[r2SCAN] orthorhombic CaCl2 (Pnnm): formation energy = -2.73 eV/atom [experiment: formation enthalpy -795.8 kJ/mol]